Calculated properties

crystal, symmetry, method, calculated band gap [eV]
NaTlO2, R-3m, HSE06, 1.8